First-principles data

Calculations on a tetragonal Au$_2$ZnAt$_4$(101) slab [No. 121] (thickness t = 5.7 Å) with HSE06 hybrid DFT yield a calculated bandgap energy of 3.08 eV.
With HSE06 hybrid DFT, we obtain for a cubic Ti-Ni-Cu-Al compound TiNiCuAl(110) slab [No. 216] (thickness t = 8.3 Å) a calculated bandgap energy of 0.00 eV.
Calculations on a (110) film of IrRh4 (about 8 Å thick ({210} on the underlying cubic axes)) with HSE06 hybrid DFT yield a calculated bandgap energy of 0.00 eV.
Calculations on the (10-10) surface of YCu3Ga2 [P63/mmc] (7.1 Å film) with DFT (PBEsol) yield a calculated bandgap energy of 0.00 eV.
With HSE06 hybrid DFT, we obtain for Cu3VS2Se2 [Cmm2] a calculated bandgap energy of 1.83 eV.
With HSE06 hybrid DFT, we obtain for the (110) face of tetragonal Mg$_3$La$_4$Ge (magnesium lanthanum germanide) [No. 123] (thickness t = 8.3 Å) a calculated bandgap energy of 0.00 eV.
With HSE06 hybrid DFT, we obtain for tetragonal Cu-Sn compound Cu$_4$Sn [No. 125] a calculated bandgap energy of 0.00 eV.
Calculations on the (110) surface of HfTiSe4 [Imma] (12.9 Å film) with vdW-DF-cx (remark: doubtful: the gap is so narrow that the bands may be crossed or inverted) yield a calculated bandgap energy of 0.03 eV.